1. rearranged configuration of a-Al<sub>2</sub>O<sub>3</sub> with surface OH after HF adsorption at 3.6 molecules/nm², simulation cell with a 1.11 nm² cross-section parallel to the surface: r²SCAN+rVV10 (remark: a rebuilt layer, which a real surface needn't reach; from a provisional projection; one patch of a glass that a learned potential made) ICOHP(F-Al), mean for added F bonded to 1 Al -6.90 eV, mean BO(F–Al) by ICOBI, added F bonded to 1 Al 0.54
2. AlN(10-10) slab, initially bare, with F surface coverage of 4.3 atoms per square nanometre, simulation cell with a 0.93 nm² cross-section parallel to the surface: r²SCAN+rVV10 (remark: a rebuilt layer, which a real surface needn't reach; from a provisional projection) ICOHP(F-Al), mean for added F bonded to 2 Al -5.18 eV, mean BO(F–Al) by ICOBI, added F bonded to 2 Al 0.38